With r²SCAN+rVV10, we obtain for Mg adatom on a free-standing 1H-MoTe2 monolayer with a V_Te2 column vacancy (top and bottom Te of the same column missing) (remark: not checked against measurements; may not be converged; assumes that the spin changes freely; leaving the opening costs more) a barrier to pass through the sheet from where it lands of 0.72 eV.

Calculations on Pt diffusion via vacancies in NiSi (nickel monosilicide) in Pnma (starting pair Pt_Si–V_Si, lowest pair with Pt at Ni's site, cell axes with b < a < c) with optB86b-vdW on r²SCAN geometries (remark: not checked against measurements; activation energies built on it missed their lab check) yield a migration barrier (along [010]) of 1.42 eV, a upper bound on the migration barrier (in all three dimensions) of 1.86 eV and a top of the highest hop in which the guest moves (above the lowest guest-vacancy pair) of 1.42 eV.

Calculations on the reaction H2* → 2 H* on Al-terminated γ-TiAl(110) precovered with 10.2 CH3 per nm² (supercell area of 1.37 nm²) with RPBE//rev-vdW-DF2 (remark: not checked against measurements; the surface itself rearranges; the layer rearranges into a lower form than its reference; the layer has a lower arrangement that the search missed; may include a further rebuilding of the surface) yield a reaction energy (each species adsorbed separately) of -1.16 eV.

With rev-vdW-DF2, we obtain for CH3 adsorbed on the PF3-precovered (4.3 nm⁻²), Co/Si-terminated CoSi(100) surface (supercell area of 1.17 nm²) a shortest bond from adsorbate C to surface Si of 1.92 Å, a shortest bond from adsorbate C to surface Co of 2.31 Å, a shortest bond from adsorbate H to surface Co of 1.79 Å and a longest C-H bond length within the adsorbate of 1.16 Å.